Calculations on V6MgO15 (Cm) with r2SCAN+U yield a mean Bader basin volume (Mg) of 6.0 Å³, a mean Bader basin volume (V) of 6.8 Å³ and a mean Bader basin volume (O) of 14.0 Å³.